Formula & Symmetry & System & Functional & Result \\
\hline
S4SnTe & - & neutral tellurium-on-sulfur antisite defect (TeS) (next to 1 Sn and 2 Te) in a sheet, pure-element reservoirs, 36-atom supercell & PET-OMAD-S (machine-learned potential) & energy of formation 0.34 eV \\
GdPtSi(1 1 0) surface & I41md & thickness t = 5.8 Å & HISS & DOS within ~0.2 eV of EF 0.434 states/eV per atom; spin polarization near EF -10.32 %; highest spin moment of any atom 7.153 Bohr magnetons \\